DFT results

HSE06 hybrid DFT predicts that rhombohedral HfCaO3 [R-3, no. 148] has a conduction-band effective mass of 0.49 m₀.
HSE06 hybrid DFT predicts that CdZn4Se5 [I4/mmm] (remark: doubtful: it includes the strain energy of another functional's geometry) has a formation energy per atom of -0.5 eV atom⁻¹.
r2SCAN meta-GGA gives monoclinic CuAuK2Se2 [C2/m, no. 12] ((010) plane strained biaxially by -0.75%) a cell volume per atom of 31 Å³ per atom.
r2SCAN meta-GGA gives orthorhombic BiTl2IrO8 [Cmmm, no. 65] an a-axis length of 6.916 Å, a unit-cell parameter b of 7.157 Å, a c lattice constant of 6.632 Å, a crystallographic density Dx of 9.488 g/cm3 and a nearest-neighbor distance averaged over all atoms of 2.029 Å.